Simulation summary

- silicon carbide (SiC) (space group P63mc), glide on (0001) with slip vector 1/3[-1100], 4H polytype, glide set, 3% tensile strain normal to the slip plane, work against the constant normal stress included: HSE06 on r2SCAN geometries (remark: not checked against measurements) unstable stacking fault energy γ_usf with relaxation only normal to the slip plane 3007 mJ/m², GSFE at full slip (normal relaxation only) 13.7 mJ/m²